Calculated properties

rock-salt PdH, -0.8% biaxial strain in the (001) plane | r2SCAN meta-GGA | density of electronic states g(E) within roughly 0.2 eV on either side of the Fermi level 0.227 states/eV per atom | average band velocity magnitude at E_F 7.947 10⁵ m/s | E(ε) − E(0) 0.378 meV atom⁻¹ | average of the two in-plane principal stresses (tension taken as positive) -0.843 GPa